Q: What does r2SCAN+D4 give for an isolated sheet of InGaTe₂ (remark: doubtful)?
A: The conduction band minimum below the vacuum level is 3.77 eV.

Task: estimate the DFT (LDA) result for an isolated sheet of ZrS₂.
Answer: conduction band minimum below the vacuum level 5.53 eV

Task: estimate the PBE+D3(BJ) result for an isolated sheet of InGaS₂ (two layers, turned 180°, S over a hollow) (remark: doubtful).
Answer: conduction band minimum below the vacuum level 4.25 eV

Task: estimate the r2SCAN+D3(BJ) result for a sheet of Bi2Te2S (two layers, parallel, Te over Te).
Answer: conduction band minimum below the vacuum level 4.45 eV

Task: estimate the DFT-r2SCAN result for an isolated sheet of HfSTe (two layers, parallel, S over a hollow).
Answer: conduction band minimum below the vacuum level 5.23 eV

Task: estimate the DFT (LDA) result for an isolated sheet of MoTe₂ (two layers, turned 180°, Te over Mo).
Answer: conduction band minimum below the vacuum level 4.12 eV

Q: What does DFT-r2SCAN give for an isolated sheet of SnS₂?
A: The conduction band minimum below the vacuum level is 5.16 eV.

Q: What does DFT (LDA) give for an isolated sheet of PbSe (two layers, parallel, Pb over Se) (remark: doubtful)?
A: The conduction band minimum below the vacuum level is 5.62 eV.

Q: What does DFT (LDA) give for an isolated sheet of PtSSe (two layers, parallel, Se over Se) (remark: doubtful)?
A: The conduction band minimum below the vacuum level is 5.31 eV.

Task: estimate the rev-vdW-DF2 result for an isolated sheet of LuTlPI (remark: doubtful).
Answer: conduction band minimum below the vacuum level 3.33 eV

Q: What does DFT (LDA) give for an isolated sheet of HfSe₂ (two layers, turned 180°, Se over Hf) (remark: doubtful)?
A: The conduction band minimum below the vacuum level is 5.35 eV.

Task: estimate the HSE06@PBE result for an isolated sheet of InGaSeTe (two layers, turned 180°, Se over In) (remark: doubtful).
Answer: conduction band minimum below the vacuum level 4.34 eV